## LaScSe2(11-20) in R-3m, thickness t = 11.9 Å
HSE12s results
calculated band-gap energy: 0.00 eV